Relaxed structures from a DFT study of these cases:
- the reaction In* + H(Me2amd)(g) → In(Me2amd)* + H* (on O) (Me2amd = N,N'-dimethylacetamidinate) at a top In atom (originally bonded to 5 O) on bare bixbyite In2O3(111)
- a top In atom (originally bonded to 5 O) carrying 1 Me2amd (the surface has 1 H on its O atoms; Me2amd = N,N'-dimethylacetamidinate) on bare bixbyite In2O3(111)

They can include metastable forms and reference structures, such as a clean host or a free molecule. Learned potentials proposed many of the starting structures, and made any amorphous part.

A slab (C4H10In48N2O72), relaxed in r2SCAN+rVV10 with the first 40 atoms held:
136
Lattice="14.3236 0 0 -7.1618 12.4046 0 0 0 27.5" pbc="T T F"
O -0.072 6.263 6
O 1.769 9.211 6
O -1.705 9.331 6
O 3.417 6.011 6.369
O -3.668 6.436 6.37
O 0.243 12.359 6.369
O 10.505 0.03 6.508
O 8.788 2.981 6.468
O 1.933 3.287 6.508
O 5.347 3.3 6.468
O 7.343 6.12 6.468
O 9.039 9.083 6.508
In -0.003 8.268 6.784
In 6.966 1.944 6.857
In 9.152 5.06 6.857
In 5.36 5.396 6.857
In -1.804 5.543 6.966
In 3.259 8.071 6.965
In -1.463 11.191 6.966
In 10.611 2.016 7.104
In 3.6 2.203 7.105
In 1.517 5.307 7.093
In 7.267 8.181 7.105
In -3.327 8.433 7.094
In 1.802 11.065 7.093
In 0.326 2.225 7.333
In -5.4 11.005 7.333
In 5.066 11.575 7.333
O 1.904 0.682 7.372
O 12.775 1.308 7.37
O 6.798 10.41 7.373
O 5.116 0.781 7.595
O 11.085 4.04 7.595
O 5.277 7.579 7.595
O -0.346 4.232 7.854
O 3.665 9.989 7.854
O -3.326 10.585 7.854
O 1.596 7.308 8.069
O -1.633 7.364 8.07
O 0.03 10.133 8.069
O 7.221 2.196 8.961
O 5.463 5.046 8.959
O 8.807 5.143 8.952
O 10.515 1.814 9.234
O 3.47 2.382 9.241
O 7.496 8.212 9.221
O 1.937 4.858 9.369
O -3.907 8.297 9.367
O 1.975 11.645 9.371
O 0.298 1.987 9.464
O -5.604 11.163 9.476
O 5.275 11.682 9.469
In 10.514 3.993 9.739
In 5.337 1.31 9.785
In 12.574 1.361 9.793
In 5.604 7.123 9.752
In 6.847 10.212 9.792
In 2.027 0.855 9.892
In 0.033 4.116 9.988
In 7.155 4.128 9.999
In -3.588 10.339 9.968
In 3.571 10.327 9.969
In 1.745 6.902 10.113
In -2.037 7.434 10.118
In 0.302 10.458 10.122
In 8.705 1.143 10.19
In 3.822 4.277 10.193
In 8.979 6.978 10.165
O -0.307 6.246 10.498
O 1.869 8.992 10.476
O -1.573 9.526 10.481
O -1.938 3.412 10.55
O 5.183 9.034 10.572
O -3.287 12.379 10.593
O 6.811 0.062 10.72
O 10.855 5.882 10.709
O 3.797 6.49 10.688
O 7.137 6.093 10.95
O 5.551 3.105 11.036
O 8.881 3.218 10.993
O 7.132 10.511 11.84
O 1.528 1.014 11.947
O 12.723 0.991 11.866
O -3.838 10.079 12.093
O 3.496 10.68 12.086
O 0.303 3.945 12.161
O 9.034 0.688 12.345
O 3.281 4.25 12.252
O 9.21 7.498 12.339
In -0.316 6.016 12.63
O 1.539 6.95 12.573
O -1.896 7.572 12.587
In 2.084 9.092 12.608
In -1.751 9.655 12.616
O 0.366 10.263 12.566
In -1.622 2.999 12.735
In 10.72 6.08 12.834
In 3.701 6.244 12.832
In 5.347 9.586 12.839
In -3.846 12.214 12.826
In 7.023 0.109 12.851
In 11.045 0.191 12.959
In 8.626 9.478 12.978
In 7.151 12.343 13.03
In 1.918 2.843 13.14
In 8.94 2.879 13.091
In 7.38 6.362 13.053
In 5.144 3.258 13.218
O 5.579 5.396 13.349
O 3.712 1.734 13.411
O 3.798 8.241 13.449
O 6.991 2.151 13.529
O -1.951 4.977 13.451
O 8.989 4.98 13.48
O -1.876 11.554 13.461
O 10.894 2.252 13.583
O 6.929 8.348 13.597
O -5.488 11.351 13.924
O 5.398 11.473 13.912
O -0.072 1.944 14.063
H 0.088 4.394 14.843
H -0.207 1.907 15.016
N 2.147 4.077 14.978
N 4.431 3.75 15.326
C 0.923 4.671 15.488
H 0.962 5.771 15.523
H 6.414 3.298 15.747
C 3.264 4.195 15.731
C 5.596 3.865 16.194
H 5.934 4.903 16.302
H 0.651 4.333 16.495
H 2.635 5.849 16.952
C 3.126 4.882 17.071
H 5.422 3.446 17.189
H 4.083 5.05 17.549
H 2.502 4.289 17.743
